[DFT (LDA)] trigonal BaCa2Bi2 in P-3m1, trigonal: volume = 38 Å³/atom
[DFT (r2SCAN)] monoclinic Pt3PdGeSi3 in Pm, monoclinic, +1.6% (001) biaxial strain: density of states within about 0.2 eV of the Fermi level = 0.229 states/eV per atom, energy relative to the unstrained cell = 5.907 meV/atom, mean in-plane stress, positive in tension = 3.860 GPa